Calculated properties

MnAl12 (space group Im-3), In substituting for Al, 1 in 24 by r²SCAN => substitution energy 0.7 eV
ZrNi2Si2 (space group I4/mmm), Ag substituting for Ni, 1 in 10 by HSE06 => substitution energy 2.1 eV
rhombohedral Mg$_{2}$FeTaO$_{6}$ (magnesium iron tantalum oxide) (space group R3, No. 146), Mn dopant on a Fe site, site fraction 1/4 by r²SCAN (remark: not the ground state) => substitution energy -0.8 eV
triclinic Ca$_{2}$Zn$_{2}$Bi$_{3}$ intermetallic (space group P$\bar{1}$, No. 2), In dopant on a Bi site (next to 1 Bi, 6 Ca and 1 Zn), site fraction 1/12 by PBEsol => substitution energy 0.6 eV
orthorhombic CdCu$_{2}$S$_{2}$Se$_{2}$Sn (space group Fmm2, No. 42), Ga dopant on a Sn site, site fraction 1/4 by HSE06 => substitution energy -0.1 eV
orthorhombic AuSn$_{4}$Sb$_{3}$ (gold tin antimonide) (space group Pmn2$_{1}$, No. 31), In dopant on a Sn site (site 1 of 3), site fraction 1/16 by MACE-MPA-0 (machine-learned potential) => substitution energy -0.2 eV
trigonal ScNiAl intermetallic (space group P31m, No. 157), Ga dopant on an Al site, site fraction 1/9 by optB88-vdW (remark: doubtful: it includes the strain energy of another functional's geometry) => substitution energy 0.0 eV
orthorhombic Sc$_{2}$InAlN$_{4}$ (scandium indium aluminum nitride) (space group Cmmm, No. 65), Ca dopant on a Sc site, site fraction 1/8 by PBEsol => substitution energy 3.5 eV